Calculated properties

Ru(0001) (clean surface), reaction [C4H10O3P]H* + Hf(MeCp)2Me(OMe) → [C4H10O3P]Hf(MeCp)2(OMe)* + CH4 (Hf(MeCp)2Me(OMe) = methoxo(methyl)bis(methylcyclopentadienyl)hafnium) at a full inhibitor layer of butylphosphonic acid (bound by BuPO3H2 → PC4H10O3* + ½ H2; 5.7 per nm²), 1.57 nm² surface unit cell, gas-phase pressure of 10 Pa
functional: transition-state theory on rev-vdW-DF2//r2SCAN+rVV10
remark: not checked against measurements; from a constrained structure, not a true saddle; its electronic state is in doubt; the reference layer relaxed to a lower form; with estimated vibrations
Arrhenius activation energy for reaction from the adsorbed state (250 °C): 6.67 eV
log10 k_fwd (k_fwd in s⁻¹, adsorbed reactant) at 250 °C: -53.8
log10 of the reaction probability per surface collision at 250 °C: -67.9

methylated amorphous SiO2 (a model of SiOCH), with 2.8 Si-CH3 and 1.4 OH per nm², reaction O-H* + HfCp2Me2 → O-Hf(C5H5)2Me* + CH4 (HfCp2Me2 = bis(cyclopentadienyl)dimethylhafnium), 1.45 nm² cell, gas at 10 Pa
functional: transition-state theory on r2SCAN+rVV10
remark: this method missed its lab check on sticking probabilities; one patch of a glass that a learned potential made; the slab may have a lower form
Arrhenius activation energy for reaction from the adsorbed state (250 °C): 0.35 eV
log10(ν / s⁻¹) of the reaction out of the adsorbed state at 250 °C: 11.1
log10 k_fwd (k_fwd in s⁻¹, adsorbed reactant) at 250 °C: 7.8
common logarithm of the rate coefficient for the reverse process (per second) at 250 °C: -13.7
log10 of the reaction probability per surface collision at 250 °C: -4.1

a-Si₃N₄ surface bearing 4.3 NH₂ groups and 4.3 NH groups per nm², reaction [C6H4S]H* + RuO4 → [C6H4S]ORuO2(OH)* at a full inhibitor layer of benzenethiol (bound by PhSH + NH2* → C6H5S* + NH3; 3.4 per nm²), 1.16 nm² surface unit cell, gas-phase pressure of 10 Pa
functional: transition-state theory on HSE06-D3(BJ)//r2SCAN+rVV10
remark: not checked against measurements; its edge-sharing tetrahedra may be unusually reactive; one patch of a glass that a learned potential made; the slab has a lower form; with estimated vibrations
Arrhenius activation energy for reaction from the adsorbed state (250 °C): 0.66 eV
log10 k_fwd (k_fwd in s⁻¹, adsorbed reactant) at 250 °C: 5.6
common logarithm of the rate coefficient for the reverse process (per second) at 250 °C: -12.3
log10 of the reaction probability per surface collision at 250 °C: -7.4

bare amorphous Al2O3, reaction MoCl5 → MoCl4* + Cl* at a full inhibitor layer of (dimethylamino)trimethylsilane (bound by SiMe3(NMe2) → SiC4H12N* + CH3*; 0.9 per nm²), 1.11 nm² cell, gas at 10 Pa
functional: transition-state theory on HSE06-D3(BJ)//r2SCAN+rVV10
remark: not checked against measurements; an unconfirmed saddle; one patch of a glass that a learned potential made; with estimated vibrations
Arrhenius activation energy for reaction from the adsorbed state (400 °C): 0.54 eV
log10 k_fwd (k_fwd in s⁻¹, adsorbed reactant) at 400 °C: 9.1
common logarithm of the rate coefficient for the reverse process (per second) at 400 °C: 6.8
log10 of the gross forward rate per site in s⁻¹ at 400 °C, not corrected for the reverse reaction: 4.1